Simulation summary

With HISS, we obtain for AgH<sub>6</sub>RhTl<sub>2</sub> in P-3m1 a computed direct band gap of 2.719 eV and a harmonic mean of the directional hole effective masses of 1.010 m_0.

With PBEsol, we obtain for CaNSnY<sub>2</sub> in P4/mmm (remark: without LO-TO splitting) a top zone-centre optical mode of 396 cm-1.